Q: What does WC give for MgLu2SiO6 in R-3?
A: The formation energy is -3.34 eV/atom.

Task: estimate the PBEsol result for Sc₂AsSe in P4/mmm.
Answer: formation energy -1.59 eV/atom

Task: estimate the HSE06 result for CuLaSc₂ in P4mm.
Answer: formation energy -0.07 eV/atom

Task: estimate the AM05 result for BiSr₂Br₂ in I4/mmm (remark: doubtful: it includes the strain energy of another functional's geometry).
Answer: formation energy -1.35 eV/atom

Q: What does PBEsol give for Al₂Ga₂AsN₃ in P3m1?
A: The formation energy is -0.73 eV/atom.

Q: What does WC give for Ni₂SrSi₂ in I4/mmm (remark: doubtful: it includes the strain energy of another functional's geometry)?
A: The formation energy is -0.59 eV/atom.

Q: What does HSE06 give for AuNbTaHf in I4/mmm?
A: The formation energy is -0.17 eV/atom.

Task: estimate the rVV10 result for ordered TaWS₃.₅Se₀.₅ in P3m1.
Answer: formation energy -0.96 eV/atom